Computed values

Ag2Au (space group C2/m, #12), -1.5% (001) biaxial strain by r2SCAN => maximum first-shell bond length around silver 2.944 Å, out-of-plane strain ε⊥ for the (001) orientation 1.891 %
Ag2O3 (space group Fdd2, #43), -1% (100) biaxial strain by HSE06 => maximum first-shell bond length around silver 2.041 Å, out-of-plane strain ε⊥ for the (100) orientation 0.621 %
Ag2ZnSiS4 (space group Pc), +1.5% biaxial strain in the (010) plane by r2SCAN => maximum first-shell bond length around silver 2.681 Å, out-of-plane strain ε⊥ for the (010) orientation -1.714 %
AgCu3Ba2O4 (space group C2/m, #12), +1% uniaxial deformation along [010] by r2SCAN => maximum first-shell bond length around silver 2.091 Å, mean transverse normal strain -0.255 %
InAgPdCo (space group Pmmm, #47) by r2SCAN => maximum first-shell bond length around silver 2.876 Å
Ga2Ag2S3Te (space group C2, #5), +0.75% (010) biaxial strain by HSE06 => maximum first-shell bond length around silver 2.782 Å, out-of-plane strain ε⊥ for the (010) orientation -0.897 %
Cs2AgTaSe4 (space group Fddd), +1% uniaxial strain along [010] by PBEsol => maximum first-shell bond length around silver 2.614 Å, mean transverse normal strain -0.252 %
wurtz-stannite CdAg2SiS4 by HSE06 => maximum first-shell bond length around silver 2.585 Å
InMnAgTe3 (space group P1, #1), +3% (100) biaxial strain by r2SCAN => maximum first-shell bond length around silver 2.855 Å, out-of-plane strain ε⊥ for the (100) orientation -3.562 %
Ag2Au3 (space group C2/m, #12), -2.4% (001) biaxial strain by r2SCAN => maximum first-shell bond length around silver 2.976 Å, out-of-plane strain ε⊥ for the (001) orientation 3.831 %
Sr2Ag2AsPO8 (space group Amm2), +1% uniaxial strain along [010] by r2SCAN => maximum first-shell bond length around silver 2.557 Å, mean transverse normal strain -0.270 %
Ag4Au3 (space group Immm, #71) by r2SCAN => maximum first-shell bond length around silver 2.920 Å
Zn3AgKO4 (space group Cm, #8), +0.8% (010) biaxial strain by HSE06 => maximum first-shell bond length around silver 2.341 Å, out-of-plane strain ε⊥ for the (010) orientation -0.677 %
Ga2AgCuBr8 (space group C2, #5), under an applied pressure of 4.5 GPa by r2SCAN => maximum first-shell bond length around silver 2.602 Å, (V − V0)/V0 -19.86 %
ThAg2K2S4 (space group C2/m, #12), +0.8% uniaxial deformation along [100] by HSE06 => maximum first-shell bond length around silver 2.931 Å, mean transverse normal strain -0.170 %
Ag2CdSiSe3Te (space group Cm), +1.5% biaxial strain in the (100) plane by HSE06 => maximum first-shell bond length around silver 2.782 Å, out-of-plane strain ε⊥ for the (100) orientation -1.265 %
AuAgS (space group P21/m, #11), -2% (100) biaxial strain by r2SCAN+D3(BJ) => maximum first-shell bond length around silver 2.505 Å, out-of-plane strain ε⊥ for the (100) orientation 2.860 %
TlAgSe (space group Pnma, #62) by HSE06 => maximum first-shell bond length around silver 3.014 Å
Al2Ag2Mg (space group C2/m, #12), +2.4% (001) biaxial strain by r2SCAN => maximum first-shell bond length around silver 3.166 Å
Ag2La2O5 (space group C2/m, #12), under an applied pressure of 8 GPa by r2SCAN => maximum first-shell bond length around silver 2.097 Å, (V − V0)/V0 -7.044 %
Au4AgSn3 (space group Pmm2), +2% uniaxial strain along [001] by r2SCAN => maximum first-shell bond length around silver 2.838 Å, mean transverse normal strain -0.877 %
SnIn3AgAu (space group Pmm2, #25) by r2SCAN => maximum first-shell bond length around silver 2.880 Å
AgY2NaSe4 (space group P2/m, #10), under an applied pressure of 3 GPa by r2SCAN => maximum first-shell bond length around silver 2.904 Å, (V − V0)/V0 -5.110 %
Cu3AgNi (space group Imm2, #44), +3% (001) biaxial strain by r2SCAN => maximum first-shell bond length around silver 2.785 Å
Ag3As11 (space group Cm, #8), +2% (001) biaxial strain by HSE06 => maximum first-shell bond length around silver 2.807 Å
SnAg3F7 (space group Cm, #8) by PBEsol => maximum first-shell bond length around silver 2.542 Å
Sn2AlAg3Sr6 (space group C2, #5), -1% uniaxial deformation along [001] by PBEsol => maximum first-shell bond length around silver 2.932 Å, mean transverse normal strain 0.242 %